Calculated properties

PBE+D3(BJ) run on MoNbS8W2 (space group Cm, monoclinic) finished: electronic DOS in a window of about ±0.4 eV centered on the Fermi energy = 0.230 states/eV per atom
PBE+D3(BJ) run on rock-salt tin arsenide finished: electronic DOS in a window of about ±0.4 eV centered on the Fermi energy = 0.356 states/eV per atom